Simulation summary

Ca$_8$Pd$_6$CuAg [Fmm2] was studied in SOGGA (remark: doubtful: it includes the strain energy of another functional's geometry), where its mixing energy relative to Ca$_4$Pd$_3$Cu and Ca$_4$Pd$_3$Ag in the Pmm2 structure equals 0.790 meV atom⁻¹.